Calculations on W3Ir (No. 223) with r²SCAN yield a V/N of 16 Å3/atom.
Calculations on MoTeS4 (No. 10) with r2SCAN+rVV10 yield a lowest zone-centre optic mode frequency (negative when imaginary) of 83.90 cm-1.
With r²SCAN, we obtain for LaZr2Ni (No. 123) a formation energy of 0.0 eV/atom.
With PET-OMAD-S (machine-learned potential), we obtain for SrHg2Sn2 (No. 139) a V/N of 28 Å3/atom.
With LDA, we obtain for HfTiMoPd (No. 99) an electronic DOS in a window of about ±0.2 eV centered on the Fermi energy of 0.690 states/eV per atom and an avg. Fermi velocity vF of 3.581 10⁵ m/s.
With r²SCAN, we obtain for Sn4Si3C (No. 156) (+2.25% biaxial strain in the (0001) plane) an a-axis lattice constant of 4.170 Å, a unit-cell parameter c of 13.44 Å, a crystallographic density Dx of 4.686 g cm⁻³, an avg. NN distance rNN of 2.418 Å, a d_min(C–first shell) of 2.220 Å and a largest C–ligand distance in the first coordination shell of 2.480 Å.
Calculations on Sm2ZnGa (No. 123) with HSE06 yield a lowest zone-centre optic mode frequency (negative when imaginary) of 80.58 cm-1.
Calculations on MgIr3 (No. 44) (-1.5% biaxial strain in the (001) plane) with r²SCAN yield a largest Mg–ligand distance in the first coordination shell of 2.825 Å and a lattice strain perpendicular to the (001) planes of 1.183 %.